Relaxed structures from a DFT study of Be on Si's site at the C core of the Lomer edge dislocation in SiC (F-43m)

They can include metastable forms and reference structures, such as a clean host or a free molecule. Learned potentials proposed many of the starting structures, and made any amorphous part.

The defect in the dipole's cell (BeC280Si279), relaxed in r2SCAN:
560
Lattice="15.3561 -15.482 -1.5404 15.3562 15.482 1.5401 0 0 12.3218" pbc="T T T"
Si 15.313 -13.82 0.001
C 13.912 -12.656 -0.001
C 16.965 -12.727 0
Si 15.748 -9.402 -0.002
Si 18.824 -9.443 0
Si 12.742 -9.323 -0.001
Si 9.731 -9.209 0
C 20.43 -8.354 0
C 14.277 -8.266 -0.002
C 17.312 -8.305 -0.001
C 8.188 -8.196 0
C 11.272 -8.209 0
Si 6.65 -5.161 0.001
Si 9.729 -5.162 0
Si 12.738 -5.073 -0.001
Si 15.734 -4.991 -0.001
Si 18.82 -4.952 -0.001
Si 21.964 -4.881 0
Si 25.119 -4.88 0
C 8.188 -4.176 0.001
C 5.178 -4.057 0.002
C 11.198 -4.059 0
C 14.165 -3.905 -0.001
C 17.215 -3.859 -0.001
C 20.339 -3.791 0
C 26.748 -3.792 0
C 23.543 -3.693 0
Si 7.039 -1.038 0.001
Si 9.34 -1.04 0
Si 4.18 -0.673 0.001
Si 12.198 -0.676 0
Si 1.126 -0.581 0.001
Si 15.25 -0.582 -0.001
Si 18.355 -0.516 -0.001
Si 28.731 -0.516 0.001
Si 21.55 -0.366 0
Si 25.537 -0.366 0
C 15.064 -14.907 1.54
Si 14.077 -11.567 1.542
Si 17.118 -11.63 1.543
C 18.757 -10.562 1.541
C 15.661 -10.489 1.536
C 12.676 -10.377 1.54
Si 8.19 -7.184 1.541
Si 11.277 -7.188 1.54
Si 14.292 -7.2 1.538
Si 17.324 -7.198 1.545
Si 20.431 -7.205 1.542
Si 23.54 -7.208 1.541
C 6.641 -6.176 1.541
C 9.736 -6.177 1.54
C 12.78 -6.119 1.538
C 15.788 -6.082 1.538
C 18.866 -6.075 1.54
C 21.987 -6.036 1.54
Si 8.189 -3.174 1.541
Si 5.251 -3.015 1.542
Si 11.127 -3.017 1.54
Si 14.043 -2.821 1.539
Si 17.097 -2.759 1.539
Si 20.256 -2.668 1.539
Si 26.83 -2.668 1.54
Si 23.543 -2.539 1.54
C 6.772 -2.047 1.542
C 9.605 -2.049 1.542
C 3.929 -1.754 1.542
C 12.446 -1.757 1.54
C 15.465 -1.668 1.539
C 18.559 -1.61 1.539
C 28.527 -1.613 1.54
C 21.771 -1.48 1.539
C 25.315 -1.482 1.54
Si 6.235 1.439 1.541
Si 10.139 1.437 1.54
Si 3.048 1.602 1.542
Si 13.326 1.599 1.54
Si 16.417 1.662 1.54
Si 19.438 1.757 1.54
Si 27.648 1.755 1.54
Si 22.254 2.084 1.54
Si 24.832 2.082 1.54
C 8.185 2.41 1.541
C 4.778 2.655 1.541
C 11.593 2.656 1.54
C 14.762 2.758 1.54
C 17.815 2.83 1.54
C 20.701 3.047 1.54
C 26.384 3.045 1.54
C 23.543 3.32 1.54
Si 6.618 5.946 1.541
Si 9.75 5.946 1.54
Si 12.901 6.04 1.54
Si 15.983 6.085 1.54
Si 18.993 6.162 1.541
Si 22.003 6.274 1.54
C 8.186 7.111 1.54
C 11.298 7.129 1.54
C 14.417 7.178 1.541
C 17.455 7.217 1.541
C 20.461 7.274 1.541
Si 18.997 10.41 1.541
Si 12.909 10.533 1.541
Si 15.999 10.493 1.541
C 14.516 11.622 1.541
C 17.567 11.577 1.541
Si 15.311 -13.818 3.082
C 13.905 -12.661 3.078
C 16.96 -12.724 3.083
Si 15.747 -9.413 3.108
Si 18.818 -9.441 3.085
Si 12.744 -9.323 3.082
Si 9.732 -9.21 3.081
C 20.429 -8.353 3.081
C 14.277 -8.266 3.073
C 17.31 -8.306 3.081
C 8.189 -8.196 3.081
C 11.273 -8.21 3.08
Si 6.651 -5.162 3.082
Si 9.731 -5.164 3.081
Si 12.742 -5.072 3.076
Si 15.736 -4.99 3.08
Si 18.821 -4.951 3.082
Si 21.964 -4.88 3.081
Si 25.12 -4.88 3.081
C 8.19 -4.178 3.082
C 5.178 -4.057 3.082
C 11.2 -4.059 3.081
C 14.167 -3.904 3.078
C 17.217 -3.858 3.078
C 20.34 -3.789 3.078
C 26.748 -3.791 3.081
C 23.544 -3.693 3.08
Si 7.039 -1.038 3.082
Si 9.34 -1.04 3.082
Si 4.18 -0.672 3.084
Si 12.198 -0.676 3.08
Si 1.126 -0.581 3.083
Si 15.25 -0.583 3.08
Si 18.354 -0.517 3.08
Si 28.731 -0.517 3.081
Si 21.549 -0.366 3.08
Si 25.537 -0.367 3.08
C 5.898 0.379 3.082
C 10.477 0.378 3.081
C 2.796 0.519 3.083
C 13.576 0.516 3.08
C 16.664 0.577 3.08
C 19.76 0.673 3.08
C 27.322 0.669 3.079
C 22.724 1.067 3.08
C 24.36 1.066 3.08
Si 8.183 3.58 3.081
Si 4.903 3.764 3.082
Si 11.465 3.762 3.081
Si 14.606 3.851 3.08
Si 17.657 3.918 3.08
Si 20.609 4.099 3.08
Si 26.48 4.096 3.081
Si 23.544 4.285 3.08
C 6.594 4.783 3.081
C 9.777 4.783 3.081
C 12.97 4.922 3.081
C 16.066 4.993 3.081
C 19.054 5.108 3.081
C 22.014 5.269 3.081
C 25.074 5.268 3.08
Si 11.294 8.278 3.081
Si 14.405 8.289 3.081
Si 17.444 8.286 3.081
Si 20.459 8.295 3.081
C 9.742 9.446 3.081
C 12.864 9.407 3.081
C 15.944 9.4 3.081
C 18.954 9.364 3.081
Si 14.634 12.723 3.081
Si 17.691 12.662 3.082
C 16.267 13.813 3.082
C 15.064 -14.907 4.621
Si 14.096 -11.557 4.623
Si 17.095 -11.607 4.634
C 18.747 -10.558 4.623
C 15.633 -10.489 4.613
C 12.673 -10.384 4.616
Si 8.192 -7.185 4.621
Si 11.285 -7.193 4.621
Si 14.314 -7.206 4.611
Si 17.324 -7.211 4.642
Si 20.428 -7.203 4.623
Si 23.54 -7.207 4.621
C 6.643 -6.177 4.622
C 9.74 -6.18 4.622
C 12.783 -6.118 4.618
C 15.794 -6.077 4.616
C 18.868 -6.069 4.615
C 21.988 -6.035 4.62
Si 8.19 -3.175 4.622
Si 5.252 -3.015 4.622
Si 11.128 -3.017 4.621
Si 14.043 -2.822 4.62
Si 17.097 -2.761 4.62
Si 20.256 -2.668 4.62
Si 26.831 -2.667 4.621
Si 23.544 -2.538 4.621
C 6.773 -2.048 4.623
C 9.606 -2.049 4.622
C 3.93 -1.755 4.622
C 12.446 -1.757 4.62
C 15.465 -1.669 4.62
C 18.559 -1.611 4.62
C 28.528 -1.612 4.621
C 21.771 -1.48 4.62
C 25.316 -1.481 4.621
Si 6.234 1.441 4.623
Si 10.139 1.437 4.621
Si 3.046 1.606 4.627
Si 13.326 1.599 4.621
Si 16.416 1.662 4.62
Si 19.437 1.757 4.62
Si 27.649 1.755 4.619
Si 22.253 2.083 4.62
Si 24.831 2.081 4.62
C 8.183 2.411 4.622
C 4.775 2.657 4.623
C 11.593 2.656 4.621
C 14.762 2.758 4.621
C 17.815 2.83 4.621
C 20.701 3.047 4.621
C 26.382 3.043 4.619
C 23.542 3.32 4.62
Si 6.616 5.948 4.622
Si 9.749 5.947 4.621
Si 12.901 6.04 4.621
Si 15.983 6.085 4.621
Si 18.994 6.162 4.621
Si 22.004 6.273 4.621
C 8.185 7.111 4.621
C 11.298 7.129 4.621
C 14.417 7.178 4.621
C 17.455 7.217 4.621
C 20.461 7.274 4.621
Si 18.997 10.41 4.622
Si 12.91 10.533 4.621
Si 15.999 10.493 4.621
C 14.517 11.622 4.621
C 17.568 11.577 4.622
Si 15.31 -13.816 6.162
C 13.908 -12.655 6.16
C 16.956 -12.724 6.162
Be 15.869 -9.503 6.164
Si 12.764 -9.35 6.16
Si 18.784 -9.426 6.162
Si 9.736 -9.215 6.161
C 20.428 -8.352 6.161
C 17.303 -8.283 6.16
C 8.192 -8.197 6.161
C 11.281 -8.214 6.161
C 14.213 -8.213 6.158
Si 6.652 -5.162 6.162
Si 9.733 -5.164 6.161
Si 12.744 -5.076 6.16
Si 15.735 -4.993 6.16
Si 18.822 -4.954 6.16
Si 21.965 -4.88 6.161
Si 25.12 -4.88 6.161
C 8.191 -4.178 6.162
C 5.179 -4.058 6.162
C 11.202 -4.061 6.161
C 14.167 -3.905 6.16
C 17.216 -3.859 6.16
C 20.34 -3.789 6.161
C 26.748 -3.791 6.161
C 23.544 -3.692 6.161
Si 7.039 -1.037 6.162
Si 9.34 -1.039 6.162
Si 4.178 -0.672 6.163
Si 12.199 -0.677 6.161
Si 1.125 -0.58 6.163
Si 15.25 -0.583 6.16
Si 18.355 -0.517 6.16
Si 28.732 -0.515 6.161
Si 21.549 -0.366 6.161
Si 25.539 -0.366 6.161
C 5.897 0.379 6.162
C 10.477 0.378 6.161
C 2.796 0.518 6.163
C 13.576 0.516 6.161
C 16.664 0.577 6.16
C 19.76 0.673 6.161
C 27.323 0.67 6.161
C 22.724 1.067 6.161
C 24.36 1.066 6.161
Si 8.181 3.581 6.162
Si 4.894 3.769 6.164
Si 11.464 3.763 6.161
Si 14.606 3.851 6.161
Si 17.657 3.917 6.161
Si 20.609 4.098 6.161
Si 26.481 4.092 6.159
Si 23.544 4.284 6.161
C 6.59 4.784 6.162
C 9.775 4.784 6.161
C 12.97 4.922 6.161
C 16.066 4.993 6.161
C 19.054 5.107 6.161
C 22.014 5.268 6.161
C 25.075 5.266 6.16
Si 11.294 8.279 6.161
Si 14.405 8.289 6.161
Si 17.444 8.286 6.162
Si 20.46 8.294 6.161
C 9.742 9.447 6.161
C 12.864 9.407 6.161
C 15.944 9.4 6.162
C 18.955 9.364 6.162
Si 14.634 12.724 6.162
Si 17.691 12.662 6.162
C 16.267 13.813 6.162
C 15.064 -14.907 7.701
Si 14.098 -11.555 7.698
Si 17.094 -11.608 7.694
C 18.748 -10.558 7.699
C 15.636 -10.488 7.701
C 12.674 -10.384 7.704
Si 8.193 -7.186 7.702
Si 11.285 -7.193 7.701
Si 14.315 -7.207 7.708
Si 17.326 -7.211 7.679
Si 20.428 -7.203 7.699
Si 23.54 -7.207 7.701
C 6.643 -6.177 7.702
C 9.741 -6.18 7.7
C 12.784 -6.119 7.701
C 15.794 -6.077 7.703
C 18.869 -6.069 7.706
C 21.988 -6.035 7.701
Si 8.19 -3.175 7.702
Si 5.252 -3.015 7.702
Si 11.129 -3.017 7.701
Si 14.043 -2.822 7.701
Si 17.097 -2.761 7.7
Si 20.256 -2.668 7.701
Si 26.831 -2.667 7.701
Si 23.544 -2.538 7.701
C 6.773 -2.048 7.702
C 9.606 -2.049 7.701
C 3.93 -1.755 7.702
C 12.446 -1.758 7.701
C 15.465 -1.669 7.701
C 18.559 -1.611 7.701
C 28.528 -1.612 7.701
C 21.772 -1.48 7.701
C 25.316 -1.481 7.701
Si 6.231 1.441 7.702
Si 10.138 1.437 7.702
Si 3.042 1.607 7.703
Si 13.326 1.599 7.701
Si 16.417 1.662 7.701
Si 19.438 1.757 7.701
Si 27.652 1.759 7.701
Si 22.254 2.083 7.701
Si 24.832 2.081 7.701
C 8.182 2.411 7.702
C 4.772 2.657 7.702
C 11.593 2.656 7.701
C 14.762 2.758 7.701
C 17.815 2.83 7.701
C 20.701 3.047 7.701
C 26.383 3.044 7.701
C 23.543 3.32 7.701
Si 6.611 5.949 7.702
Si 9.748 5.947 7.701
Si 12.901 6.04 7.701
Si 15.983 6.085 7.701
Si 18.994 6.162 7.701
Si 22.005 6.272 7.701
C 8.185 7.111 7.702
C 11.298 7.129 7.702
C 14.417 7.178 7.702
C 17.455 7.217 7.702
C 20.463 7.274 7.702
Si 18.997 10.41 7.702
Si 12.91 10.533 7.702
Si 15.999 10.493 7.702
C 14.517 11.622 7.702
C 17.568 11.577 7.702
Si 15.311 -13.818 9.241
C 13.906 -12.66 9.241
C 16.962 -12.726 9.24
Si 15.749 -9.414 9.211
Si 18.819 -9.441 9.238
Si 12.744 -9.323 9.238
Si 9.732 -9.21 9.242
C 20.429 -8.353 9.241
C 14.278 -8.267 9.245
C 17.31 -8.306 9.239
C 8.189 -8.196 9.242
C 11.273 -8.21 9.242
Si 6.651 -5.162 9.242
Si 9.731 -5.164 9.241
Si 12.742 -5.073 9.244
Si 15.737 -4.99 9.24
Si 18.822 -4.95 9.239
Si 21.965 -4.88 9.241
Si 25.12 -4.88 9.241
C 8.19 -4.178 9.241
C 5.179 -4.058 9.242
C 11.2 -4.06 9.24
C 14.167 -3.905 9.242
C 17.217 -3.858 9.242
C 20.341 -3.788 9.243
C 26.748 -3.791 9.242
C 23.544 -3.692 9.241
Si 7.039 -1.037 9.242
Si 9.339 -1.039 9.241
Si 4.178 -0.672 9.242
Si 12.198 -0.676 9.241
Si 1.125 -0.58 9.242
Si 15.25 -0.583 9.241
Si 18.355 -0.516 9.241
Si 28.732 -0.515 9.242
Si 21.549 -0.366 9.241
Si 25.539 -0.366 9.241
C 5.897 0.379 9.242
C 10.477 0.378 9.242
C 2.796 0.517 9.242
C 13.576 0.516 9.241
C 16.664 0.577 9.241
C 19.76 0.673 9.241
C 27.324 0.671 9.241
C 22.724 1.067 9.242
C 24.36 1.066 9.242
Si 8.181 3.581 9.242
Si 4.894 3.769 9.241
Si 11.464 3.763 9.242
Si 14.606 3.851 9.241
Si 17.657 3.918 9.241
Si 20.609 4.098 9.241
Si 26.481 4.093 9.243
Si 23.544 4.284 9.242
C 6.591 4.784 9.242
C 9.776 4.784 9.242
C 12.97 4.922 9.242
C 16.066 4.993 9.241
C 19.054 5.108 9.242
C 22.014 5.268 9.242
C 25.075 5.266 9.242
Si 11.294 8.279 9.242
Si 14.405 8.289 9.242
Si 17.444 8.286 9.242
Si 20.46 8.294 9.242
C 9.742 9.447 9.242
C 12.864 9.407 9.242
C 15.944 9.4 9.242
C 18.955 9.364 9.242
Si 14.635 12.724 9.242
Si 17.691 12.662 9.242
C 16.267 13.813 9.242
C 15.064 -14.908 10.782
Si 14.078 -11.567 10.777
Si 17.118 -11.63 10.78
C 18.757 -10.562 10.781
C 15.661 -10.489 10.782
C 12.677 -10.377 10.781
Si 8.19 -7.184 10.782
Si 11.277 -7.189 10.781
Si 14.292 -7.2 10.78
Si 17.324 -7.198 10.775
Si 20.431 -7.205 10.78
Si 23.541 -7.208 10.781
C 6.641 -6.176 10.782
C 9.736 -6.177 10.782
C 12.78 -6.119 10.782
C 15.788 -6.082 10.781
C 18.866 -6.075 10.781
C 21.987 -6.036 10.781
Si 8.19 -3.175 10.782
Si 5.252 -3.015 10.782
Si 11.127 -3.017 10.781
Si 14.043 -2.821 10.781
Si 17.097 -2.759 10.781
Si 20.256 -2.667 10.781
Si 26.831 -2.667 10.782
Si 23.544 -2.538 10.782
C 6.772 -2.048 10.782
C 9.605 -2.049 10.782
C 3.93 -1.755 10.782
C 12.446 -1.757 10.781
C 15.465 -1.668 10.781
C 18.559 -1.61 10.782
C 28.528 -1.612 10.782
C 21.771 -1.479 10.782
C 25.316 -1.481 10.782
Si 6.233 1.44 10.782
Si 10.138 1.437 10.782
Si 3.046 1.604 10.78
Si 13.326 1.599 10.781
Si 16.417 1.662 10.781
Si 19.438 1.757 10.781
Si 27.65 1.756 10.782
Si 22.254 2.083 10.782
Si 24.831 2.082 10.782
C 8.183 2.411 10.782
C 4.776 2.656 10.781
C 11.593 2.656 10.782
C 14.762 2.758 10.781
C 17.815 2.83 10.781
C 20.701 3.047 10.782
C 26.383 3.043 10.783
C 23.543 3.32 10.782
Si 6.616 5.947 10.781
Si 9.749 5.947 10.782
Si 12.901 6.04 10.782
Si 15.983 6.085 10.782
Si 18.994 6.162 10.782
Si 22.004 6.274 10.782
C 8.186 7.111 10.782
C 11.298 7.129 10.782
C 14.417 7.178 10.782
C 17.455 7.217 10.782
C 20.462 7.274 10.782
Si 18.997 10.41 10.783
Si 12.91 10.533 10.782
Si 15.999 10.493 10.782
C 14.517 11.622 10.782
C 17.568 11.577 10.783
C 5.898 0.379 12.322
C 10.477 0.378 12.322
C 2.797 0.518 12.322
C 13.576 0.517 12.321
C 16.664 0.578 12.321
C 19.76 0.674 12.322
C 27.322 0.669 12.322
C 22.724 1.068 12.322
C 24.36 1.066 12.322
Si 8.183 3.58 12.322
Si 4.903 3.764 12.322
Si 11.465 3.762 12.322
Si 14.607 3.851 12.322
Si 17.657 3.918 12.322
Si 20.609 4.099 12.322
Si 26.48 4.097 12.321
Si 23.544 4.285 12.322
C 6.594 4.783 12.322
C 9.777 4.783 12.322
C 12.97 4.922 12.322
C 16.066 4.993 12.322
C 19.054 5.108 12.322
C 22.014 5.269 12.322
C 25.074 5.268 12.322
Si 11.294 8.278 12.322
Si 14.405 8.289 12.322
Si 17.444 8.286 12.322
Si 20.459 8.295 12.322
C 9.742 9.446 12.322
C 12.864 9.407 12.322
C 15.944 9.4 12.323
C 18.954 9.364 12.323
Si 14.634 12.724 12.322
Si 17.691 12.662 12.323
C 16.267 13.813 12.323
